Computed values

At the DFT-r2SCAN level, ZnSe (F-43m) with a substitutional copper concentration of 1.4×10²¹ cm⁻³ (6.25% of the zinc sublattice) (periodic array of neutral dopants, at the undoped r2SCAN lattice, site symmetry -43m) (remark: not checked against measurements) shows an average Cu nearest-neighbor distance of 2.408 Å, a Cu offset from the regular lattice position of 0.00 Å and a mean undoped-host bond length at the substitution site of 2.454 Å.